{"compound": "aqueous conversion of [Co(NO3)(OH)(H2O)4]⁺ (octahedral, singlet, ligand bound by 1 O) to [Co(NO3)(OH)(H2O)3]⁺ (octahedral, quintet, ligand bound by 2 O)", "system": "balanced by liquid water; ligand, in any protonation state: nitrate", "method": "PBE0-D3(BJ)/SMD//B3LYP-D4 with no outer waters", "remark": "not checked against measurements; a closed shell was kept, though an open one is lower", "ΔG°(25 °C) [kJ mol⁻¹]": -36.9}
{"compound": "zinc-blende AsGa", "space_group": "F-43m", "system": "Pt in an interstitial position, M_tot = 1 μ_B at q = +1, M_tot = 0 μ_B at q = 0", "method": "r²SCAN", "remark": "such values missed their lab check", "ħω_eff, charge state q = +1, along the +1/0 configuration coordinate [meV]": 8, "relaxation energy in charge state 0, from the equilibrium geometry of charge state +1 [eV]": 0.18, "Huang–Rhys factor in charge state 0, starting from the geometry of charge state +1": 18, "ħω_eff, charge state q = 0, along the +1/0 configuration coordinate [meV]": 9, "PL band width W(0 K) for electron capture by the +1 state [eV]": 0.09}
{"compound": "Nb_Ir in IrAl(110) (Al/Ir-terminated, site depth 0.3 Å)", "method": "r²SCAN+rVV10 on rescaled rev-vdW-DF2 geometries", "remark": "the same calculation in rev-vdW-DF2 missed its lab check on pure metals", "substitutional formation energy E_form (Nb supplied by solid niobium, Ir removed to solid iridium) [eV]": 1.27, "segregation energy relative to the equivalent site 4.4 Å below the surface (negative if this site is favored) [eV]": -1.72}
{"compound": "Pd2Si", "space_group": "P-62m", "system": "substitutional Ag on the Si site, lowest-energy inequivalent site", "method": "PBEsol on r²SCAN geometries", "remark": "not checked against measurements", "dissolution energy of Ag with elemental bulk Ag and Si as reference states [eV]": 2.32}
{"compound": "reaction Rh(CH2CHCHCH2)(Cp)* + O* → Rh(CH2CHCCH2)(Cp)* + OH* on Rh(111) precovered with 10.2 O per nm²", "system": "A = 1.57 nm²", "method": "rev-vdW-DF2", "remark": "the barrier may be too high, as the path starts above the reactants' lowest state", "C-H bond length in the transition state (breaking bond) [Å]": 1.45, "H-O bond length in the transition state (forming bond) [Å]": 1.53, "transition-state imaginary-mode wavenumber with immobile slab atoms, sign dropped [cm^-1]": 554, "net Bader charge of the adsorbate at the transition state [e]": -0.15, "zero-point energy correction to the forward activation energy [eV]": -0.11}
{"compound": "Ga-Zn-O in the amorphous phase (Ga:Zn at. ratio 5:1)", "system": "O atom (bonded to 2 Ga and 1 Zn at 1.85 to 1.92 Å), no defects, quench #4", "method": "r²SCAN", "remark": "such values missed their lab check; a learned potential made the glass", "nuclear quadrupole coupling constant C_Q of ¹⁷O [MHz]": 4.68, "quadrupole asymmetry parameter η": 0.62}
{"compound": "C on N's site with added H near the interface of Si3N4 on the polar faces of GaN", "system": "1.4 Å into the GaN from its (0001) gallium-face interface with Si3N4 (interface 1)", "method": "HISS", "remark": "one site in one model; its depth differs with its charge; not checked against measurements", "ΔE(passivation) with H2 molecules as the source or sink of atoms, for εF at midgap in GaN (negative values exothermic) [eV]": -1.61}
{"compound": "the gas-phase insertion Ti(CH3)Cl3 + SiF2 → Ti(SiClF2)(CH3)Cl2", "method": "r²SCAN-D4//ωB97X-D3(BJ)", "remark": "the same calculation in ωB97M-V missed its lab check on activation energies", "enthalpy of the singlet transition state relative to the separated reactants at 298 K [kJ mol⁻¹]": -15.5}
{"compound": "adlayer of P(CH3)3 on Al/Cu-terminated η2-CuAl(001) (axes b < c < a)", "system": "A = 1.23 nm²", "method": "rev-vdW-DF2", "work function at a coverage of 3.2 per nm² [eV]": 1.89, "mean Bader partial charge summed over each adsorbate, at 3.2 adsorbates per square nanometer [e]": -0.13}
{"compound": "cubic BN", "system": "C–O complex (C(B)–O(N)), most stable configuration of each charge state", "method": "DD-r²SCAN", "remark": "not checked against measurements", "lowest principal value of the defect elastic dipole, q = -1, Fermi energy at the valence-band maximum (expansion positive) [eV]": -0.9, "middle of the three eigenvalues of the elastic dipole P, charge state q = -1, Fermi level pinned at the VBM, P > 0 for expansion [eV]": 11.3, "maximum eigenvalue of the elastic dipole tensor Pij for q = -1 and EF = E_VBM (positive = expansive) [eV]": 36.3}
{"compound": "PF3 adsorbed on Mo/Si-terminated tetragonal MoSi2(110)", "method": "optB88-vdW//rev-vdW-DF2", "remark": "the same calculation in rev-vdW-DF2 missed its lab check", "chemisorption or physisorption energy (negative if bound) [eV]": -1.74, "formation energy E_f with respect to gaseous HF, PH3 and H2 [eV]": -3.28}
{"compound": "HfSSe (Se-Hf-S upward) on ZrS2, AbC BaC stacked heterobilayer", "system": "stacking notation starts at the bottom, capitals mark anions, common in-plane lattice imposed on the layers", "method": "LDA", "remark": "not checked against measurements", "calculated Eg [eV]": 0.21}
{"compound": "Si-terminated TaSi2(10-12) with 15.7 Si per nm² preadsorbed plus adsorbed atomic Br", "system": "A = 1.53 nm²", "method": "RPBE//rev-vdW-DF2", "remark": "the same calculation in rev-vdW-DF2 missed its lab check on clean surfaces; the surface itself rearranges; the layer rearranges into a lower form than its reference; the layer has a lower arrangement that the search missed; the layer is metastable", "chemisorption or physisorption energy (negative if bound) [eV]": -2.88}
{"compound": "IrO2", "space_group": "P42/mnm", "system": "Ta interstitial migration", "method": "optB86b-vdW on r²SCAN geometries", "remark": "not checked against measurements; a structure wasn't relaxed in its final electronic state", "energy barrier for migration parallel to [001] [eV]": 0.83, "3D migration barrier [eV]": 1.07, "solution energy at the highest saddle point, relative to bulk Ta [eV]": 1.04}
{"compound": "Ga-Zn-O in the amorphous phase (Ga:Zn at. ratio 1:5)", "system": "Zn atom (neighbours O at 2.00, 2.01, 2.02 and 2.16 Å; H at 1.77 Å; nearest metal Zn at 2.92 Å; 1.77 Å from the defect) at interstitial H (charge -1; as H on metal; nearest metals Zn at 1.8 Å, Zn at 1.8 Å, Zn at 2.6 Å, Zn at 2.8 Å and Zn at 2.8 Å)", "method": "r²SCAN", "remark": "such values missed their lab check; a learned potential made the glass; usually not the lowest form at this charge", "C_Q (e²qQ/h) of ⁶⁷Zn [MHz]": -4.3, "quadrupole asymmetry parameter η": 0.53}
{"compound": "CHf", "space_group": "Fm-3m", "system": "Rh diffusing by the vacancy mechanism, substitutional on the Hf site, paired with V_Hf", "method": "PBEsol on r²SCAN geometries", "remark": "not checked against measurements; a lower path may be missing; activation energies built on it missed their lab check", "3D migration barrier [eV]": 4.41, "highest saddle-point energy for solute jumps, relative to the most stable solute–vacancy pair [eV]": 3.36}
{"compound": "SiTi", "space_group": "Pnma", "system": "P in an interstitial position, lowest-energy site, P referenced to PH3 with H2 as by-product", "method": "PBEsol on rescaled r²SCAN geometries", "remark": "not checked against measurements", "heat of solution without zero-point correction [eV]": 2.60, "heat of solution with the ZPE correction calculated in r2SCAN [eV]": 2.43}
{"compound": "decomposition of SiHCl3* to SiHCl2* + Cl* over silicon-terminated Mo3Si(110) with preadsorbed fluorine (14.8 atoms/nm²)", "system": "A = 1.35 nm²", "method": "harmonic transition-state theory on rev-vdW-DF2", "remark": "this method missed its lab check on clean surfaces' barriers; the surface itself rearranges; the layer rearranges into a lower form than its reference; the layer has a lower arrangement that the search missed; the barrier may be too high, as the path starts above the reactants' lowest state; counts from the reactant's rearranged layer; the top may be too high, as its layer is in a higher form than the reactant's; may include a further rebuilding of the surface; a lower path may have been missed", "base-10 logarithm of the forward reaction rate constant in s⁻¹ at 200 °C": -25.6, "base-10 logarithm of the forward reaction rate constant in s⁻¹ at 300 °C": -19.2, "base-10 logarithm of the forward reaction rate constant in s⁻¹ at 400 °C": -14.7}
{"compound": "SiHCl3* dissociation to SiHCl2* + Cl* on the Co/Si termination of CoSi(100), Cp-precovered at 1.9 nm⁻²", "system": "A = 1.56 nm²", "method": "r²SCAN+rVV10//rev-vdW-DF2", "remark": "the same calculation in rev-vdW-DF2 missed its lab check on clean surfaces' barriers; DFT didn't follow the whole path; the slab's lower magnetic state isn't used; it binds differently on the clean surface; the clean surface's cell may differ in width", "transition-state energy relative to that on the clean surface, both referenced to the gas phase [eV]": 0.80}
{"compound": "substitutional Ir on the Si site 2.8 Å below the Si/Ti-terminated C54-TiSi2(131) surface", "system": "unit cell with a < b < c, Ir leaves the site during geometry optimization", "method": "BEEF-vdW on rescaled rev-vdW-DF2 geometries", "remark": "the same calculation in rev-vdW-DF2 missed its lab check on pure metals", "substitutional formation energy E_form (Ir supplied by solid iridium, Si removed to solid silicon) [eV]": 0.43, "segregation energy relative to the equivalent site 4.6 Å below the surface (negative if this site is favored) [eV]": -0.60}
{"compound": "α-cristobalite SiO2(101) with 4.9 single silanols per nm²", "system": "band of the antisymmetric Mo-Cl stretch of Cl bonded to Mo (one mode per cell) at the reacting site before the step O-MoCl4* + BEt3 → O-MoEtCl3* + BEt2Cl (earlier: MoCl5 binds at O-H and loses Cl as HCl), 1.6 nm² cell", "method": "rev-vdW-DF2", "remark": "not checked against measurements; less sure, as it couples to atoms that were held", "out-of-plane IR intensity per cell [km/mol]": 2.2}
{"compound": "metal-ferroelectric-metal stack of (001)-oriented Pca2_1 ZrO2 and Co-terminated CoSi2(001) at zero bias", "system": "8 cation planes thick, fluorite-type CoSi2 strained to fit the film, abrupt single-domain model, polarization counted from cubic fluorite, polarized from bottom to top, with one O moved from the film's outermost layer into the electrode at the bottom interface, one per 53 Å², neutral cell", "method": "r²SCAN+rVV10", "remark": "not checked against measurements", "electrons transferred from defect to bottom-electrode atoms (Bader)": -0.93, "net electrons gained by the top electrode's host atoms from the defect (QTAIM)": 0.23, "Q_Bader (moved O) [e]": -1.55, "depth of the moved O beyond the electrode's first metal plane [Å]": 1.11}
{"compound": "fluorinated monoclinic HfO2(-111), with 18.3 F per nm²", "system": "one impact of a neutral 25 eV Kr atom, incident along the normal, on a line that passes 1.14 Å from F 1.0 Å above the top and 1.30 Å from Hf 0.5 Å below the top, slab at 0 K", "method": "PBEsol on r²SCAN geometries", "remark": "not checked against measurements; one trajectory, not a mean; too near zero to tell its sign", "permanent energy change of the relaxed substrate and any sputtered or scattered species at rest, referenced to the unbombarded substrate and free projectile [eV]": 0.02}
{"compound": "adsorbate-free W(110)", "system": "band of the skeletal bend at C bonded to O and three W (mixed with the W-C stretch of C bonded to O and three W; skeletal bend at W bonded to C, O and 10 W; one mode per cell) at the reacting site after the step Ru(dmbd)(CO)3 → Ru(dmbd)(CO)2* + CO* (dmbd = 2,3-dimethylbutadiene), simulation cell of 1.1 nm²", "method": "r²SCAN+rVV10", "remark": "not checked against measurements; the product may have lower forms", "out-of-plane IR intensity per cell [km/mol]": 0.0}